First-principles data

| formula | system | method | remark | transition-state energy referenced to the vapor-phase reactant [eV] |
|---|---|---|---|---|
| Ir(hfac)(CO)2* → Ir(CF3C(O)CC(CF3)O)(CO)2* + H* on Ir(111) with 11.2 Al atoms nm⁻² preadsorbed | 1.61 nm² cell, hfac: hexafluoroacetylacetonate | RPBE//rev-vdW-DF2 | the surface itself rearranges; the layer rearranges into a higher form than its reference, and a lower one may exist; the search may have missed a lower arrangement of the layer; only an estimate, as no saddle converged; further bonds break past the saddle | -0.99 |